Calculated properties

Cs2US4 (space group No. 139) | r2SCAN+D4 | computed Eg: 0.74 eV
ZrTaRu2 (space group No. 123), +2.4% uniaxial strain along [100] | GGA-PBEsol | computed Eg: 0.00 eV
Mn5HgS4Se2 (space group No. 156) | HSE | computed Eg: 1.17 eV
Sc4IrNi2Zn (space group No. 166), -1.5% uniaxial strain along [1-100] | PBEsol+DMFT | computed Eg: 0.00 eV
BiInO3 (space group Pna21), +1.6% uniaxial strain along [010], other dimensions held | HSE | computed Eg: 4.18 eV
Ni3Sn4 (space group No. 12), -3.6% uniaxial strain along [100], other dimensions held | HSEsol | computed Eg: 0.00 eV [experimental value: unstrained Ni3Sn4 (C2/m): band gap 0 eV (metallic, no gap)]
NaCaHfNbO6 (space group No. 216) | GGA-PBEsol | computed Eg: 2.51 eV
Ti2PBi (space group No. 194) | HSE | computed Eg: 0.00 eV